Computed values

crystal, symmetry, case, method, lowest zone-centre optic mode frequency (negative when imaginary) [cm^-1]
L12 Ni3Mn, "Pm-3m, no. 221", -1.6% biaxial strain parallel to (001), MEAM (force field), 210.2